Calculated properties

Task: estimate the r²SCAN+rVV10 with HSE06 band edges result for Fm-3m Ag(100) on I-4 ZnIn2Te4(100) (remark: this method failed a lab check: a barrier's change between two metals on one substrate).
Answer: Ec − EF at the interface 0.761 eV and EF − Ev at the interface 0.685 eV

Task: estimate the r²SCAN+rVV10 result for Pd(110) (Fm-3m) on a NdAlO3(10-14) (R-3c) substrate.
Answer: d_min (film–substrate) 2.00 Å and interface dipole potential 0.361 eV